* shorted thin-film capacitor of wurtzite-structured Ga0.67Sc0.33N(0001) with Rh-terminated RhAl(001) as top and bottom electrodes, t = 8 cation planes, ordered alloy with the scarcer cation in zigzag chains, RhAl (CsCl structure) with in-plane lattice set to the film's, abrupt interfaces, single ferroelectric domain, plane index counted from the interface P is directed away from: r2SCAN+rVV10 (remark: not checked against measurements) out-of-plane polar displacement of cations relative to anions in cation layer 7 0.57 Å, out-of-plane polar displacement of cations relative to anions in cation layer 8 0.62 Å
* wurtzite-phase Ga0.67Sc0.33N (0001) layer between two grounded Zr-terminated ZrB2 (0001) contacts, 8 cation planes thick, ordered alloy with zigzag chains of the rarer cation, AlB2-type ZrB2 strained to fit the film, single domain, planes counted from the interface that the polarization points away from: r2SCAN+rVV10 (remark: not checked against measurements; an interface reacted) out-of-plane polar displacement of cations relative to anions in cation layer 7 0.67 Å, out-of-plane polar displacement of cations relative to anions in cation layer 8 -1.42 Å
* wurtzite-phase Zn0.67Mg0.33O (0001) layer between two grounded Zr-terminated ZrB2 (0001) contacts, 8 cation planes thick, ordered alloy with zigzag chains of the rarer cation, AlB2-type ZrB2 strained to fit the film, single domain, planes counted from the interface that the polarization points away from: r2SCAN+rVV10 (remark: not checked against measurements; an interface reacted) out-of-plane polar displacement of cations relative to anions in cation layer 7 0.69 Å, out-of-plane polar displacement of cations relative to anions in cation layer 8 -1.96 Å